| Formula | Case | Theory | Remark | Largest change in C-H bond length on adsorption [Å] |
|---|---|---|---|---|
| RuCp2 adsorbed on bare β-Si3N4(0001) | molecular adsorbate, areal density 0.67 nm⁻² | r2SCAN+rVV10 | partly dissociated, with a bond stretched by over 18%; the surface is metastable, as it has a lower form | 0.022 |